First-principles data

compound  space group  functional  formation enthalpy [eV/atom]
K2Sr2N  R-3m, #166  r2SCAN+rVV10  -0.35